DFT results

Si(CH3)2* → SiCH3* + CH3* on the Al/Cu-terminated η2-CuAl(001) surface, indexed with b < c < a by rev-vdW-DF2 -> r(Si···C) of the scissile bond in the transition structure 2.41 angstrom, magnitude of the TS imaginary frequency with the slab atoms held fixed 214 cm-1, net Bader charge of the adsorbate at the transition state -1.07 e, ΔE_ZPE‡ for the forward reaction -0.04 eV